Formula & Symmetry & Case & Functional & Remark & Result \\
\hline
InGaZnO$_{4}$ (amorphous, quench rate = 270 K/ps) & - & O atom (bonded to 2 In and 1 Ga at 1.86 to 2.15 Å), defect-free, quenched sample 1 & HSE06 on r2SCAN geometries & such values missed their lab check; a learned potential made the glass & oxygen-17 quadrupolar coupling C_Q 3.97 MHz \\
bare a-HfO$_{2}$ & - & reaction HfCl4 → HfCl3* + Cl* (dissociative adsorption), 1.19 nm² cell & rev-vdW-DF2//r2SCAN+rVV10 & not checked against measurements; includes a rearrangement of the surface; one patch of a glass that a learned potential made & reactant adsorption energy (negative if bound) -2.38 eV \\
loss of one O atom from adsorbed CH$_{2}$C(O)CHC(C)O to the Ru(10$\bar{1}$1) surface, leaving CH$_{2}$C(O)CHCC* and O* & - & - & harmonic transition-state theory on rev-vdW-DF2 & this method missed its lab check on barriers & 200 °C forward rate constant, log10(k/s⁻¹) 3.8; 300 °C forward rate constant, log10(k/s⁻¹) 5.5; 400 °C forward rate constant, log10(k/s⁻¹) 6.7; log10 of the reverse reaction rate per site in s⁻¹ at unit coverages and 300 °C -1.7 \\
bare Cu(111) & - & reaction SiMe3(NEt2) → C7H18NSi* + H* (by C-H scission; SiMe3(NEt2) = (diethylamino)trimethylsilane), 0.88 nm² cell & RPBE//r2SCAN+rVV10 & r2SCAN+rVV10 missed its lab check on barriers & ΔE‡ (from the adsorbed state) 0.73 eV; apparent barrier (transition state vs. separated reactants) 1.49 eV \\
MoOBr3 adsorbed on Mo(111) & - & - & rev-vdW-DF2 & this method missed its lab check on binding energies; some starts fell apart, so it may be short-lived & G$_{ads}$ (harmonic), 10 Pa, 200 °C -4.15 eV; G$_{ads}$ (harmonic), 10 Pa, 300 °C -3.84 eV; G$_{ads}$ (harmonic), 10 Pa, 400 °C -3.55 eV \\
diamond cubic Si & - & substitutional Ti, in its lowest form at each charge & DD-r2SCAN & - & trace of the relaxation volume tensor for q = -1, E$_{F}$ at the VBM 9.6 Å3; relaxation volume at charge -1, Fermi level at the bottom of the conduction band 12.4 Å3; minimum dE_f/dε over defect orientations for biaxial tensile strain in the (001) plane, q = -1, E$_{F}$ at the VBM -93 meV/%; maximum dE_f/dε over defect orientations for biaxial tensile strain in the (001) plane, q = -1, E$_{F}$ at the VBM -66 meV/%; minimum ∂E$_{form}$/∂ε over orientations, uniaxial tension along [110] with lateral relaxation, charge state -1, Fermi level at E$_{v}$ -44 meV/%; formation energy change per unit tensile strain under [110] uniaxial stress, highest value over orientations, q = -1, E$_{F}$ at the valence band maximum -31 meV/% \\
germanium (space group Fd-3m) substitutionally doped with phosphorus to 3.4×10²⁰ atoms/cm³ (0.781 atomic percent) & - & periodic array of neutral dopants, at the undoped r2SCAN lattice, no spin-orbit coupling, conduction band edge taken at L & HSE06 on r2SCAN geometries & not checked against measurements & rigid-band E$_{F}$ − E$_{CBM}$ of the pure host at equal electron concentration 0.293 eV; DOS(E$_{F}$) of the pristine host under equivalent rigid-band electron doping 2e+21 per eV per cm³ \\
aluminum-doped tetragonal HfO$_{2}$ (space group P42/nmc) with Al on 6.25% of its cation sites and compensating vacancies on 1.56% of its O sites & - & clamped to the polar phase's (001) plane at -2% biaxial strain, in its own lowest orientation, one quasi-random Hf30Al2O63 cell & r2SCAN+rVV10 & this method missed its lab check; the tetragonal cell is distorted, and is tetragonal only on average & energy relative to the polar o-phase (Pca2_1) film 16.1 meV per formula unit \\
magnesium-substituted zincblende Al$_{0.75}$Sc$_{0.25}$N with a cation-site dopant fraction of 12.5% balanced by vacancies at 4.17% of the nitrogen positions & - & stress-free, one quasi-random Al30Sc12Mg6N46 cell & HSE06 on r2SCAN+rVV10 geometries & not checked against measurements & valence band offset relative to the wurtzite phase (anion-aligned) -0.05 eV; conduction band minimum relative to that of the wurtzite phase, anion-aligned -0.37 eV \\
cassiterite (SnO$_{2}$) & - & Pt replacing Sn, neutral, averaged over directions & HSE06 (partly with r2SCAN force constants) + T-matrix and Boltzmann transport & the same calculation in r2SCAN missed its lab check & phononic thermal conductivity at room temperature with 1 × 10¹⁷ defects per cubic centimeter 47.7 W/m-K; κ$_{lat}$(300 K) at a defect concentration of 1×10¹⁸ cm⁻³ 47.7 W/m-K; κ$_{L}$ at room temperature with 1 × 10¹⁹ defects/cm³ 47.1 W/m-K; κ$_{ph}$ (T = 300 K, N$_{def}$ = 1 × 10²⁰ cm⁻³) 42.7 W/m-K; lattice thermal conductivity κ$_{L}$ (300 K, 1e21 defects/cm³) 26.0 W/m-K \\
amorphous SiO$_{2}$ with 4.1×10¹⁴ OH/cm² & - & HfCl4 adsorbed on a full inhibitor layer of 1,2,4-triazole (bound by triazole + OH* → C2H2N3* + H2O; 3.4 per nm²), less one molecule per cell,, 1.45 nm² cell & ωB97M-V//r2SCAN+rVV10 & not checked against measurements; one patch of a glass that a learned potential made; the slab has a lower form & ΔE$_{ads}$ for the molecularly adsorbed state (negative = stable) -1.81 eV \\
the aqueous cleavage of the Hf-O bond of Hf(OH)3-OZr(OH)3 (a cluster model of doped or mixed HfO2) by acid hydrolysis with H3O⁺ & - & 3 further explicit waters, etchant at 1 mol/L, hydrolysis & r2SCAN-D4/SMD//B3LYP-D4 & this method missed its lab check; includes the metal's uptake of water; the metal may hold too few waters; forms with a further bridge, which can be much lower, were left out & Gibbs free energy of association of the separated reactants into the reactant complex at 25 °C -88.9 kJ mol⁻¹; ΔG‡ (Hf–O cleavage, 25 °C, vs. separated reactants) -36.4 kJ mol⁻¹; ΔG of the product complex vs. separated reactants (25 °C) -73.9 kJ mol⁻¹ \\
O vacancy with 2 H added, near the interface between amorphous SiO$_{2}$ and the amorphous InGaZnO$_{4}$ beneath it (model 2) & - & 0.5 Å into the amorphous SiO2 from interface 2 & HISS & one site in one model; includes a wider rearrangement of the stack; the passivant doesn't stay bonded at the defect; not checked against measurements & reaction energy of passivation with H$_{2}$ as the atomic reservoir, E$_{F}$ at midgap of amorphous InGaZnO$_{4}$ (negative if exothermic) -2.97 eV \\
NiAl & Pm$\bar{3}$m & free-standing 1.07 nm thick (111) film, 13 atomic layers, both faces Al-terminated, with 7.1 F atoms/nm² adsorbed in an ordered layer on the top face & PBEsol on rescaled r2SCAN geometries & not checked against measurements & E$_{ads}$ per F atom (vs. ½ F$_{2}$, negative = exothermic, ZPE excluded) -4.20 eV \\
wurtzite Al$_{0.67}$Sc$_{0.33}$N with 8.33% Y on the cation sublattice & - & (0001) film at +2% biaxial strain, one quasi-random Al28Sc16Y4N48 cell & PBEsol & the same calculation in r2SCAN+rVV10 missed its lab check & in-plane optical dielectric constant (perpendicular to c) 5.74; ε$_{∞}$,∥ 6.09 \\
anatase TiO$_{2}$ co-doped with 1 Zn on Ti and 2 F on O sites per 8 formula units & - & lowest arrangement found, stress-free, space group P-42m, the ideal anatase cell's axes a ≤ b & PBEsol on r2SCAN+rVV10 geometries & not checked against measurements & ⟨Z*$_{aa}$⟩ of Ti 5.94 e; average Z*$_{bb}$(Ti) 5.94 e; mean Born effective charge Z*$_{cc}$ of Ti 5.70 e; ⟨Z*$_{aa}$⟩ of Zn 2.89 e; average Z*$_{bb}$(Zn) 2.89 e; mean Born effective charge Z*$_{cc}$ of Zn 2.43 e \\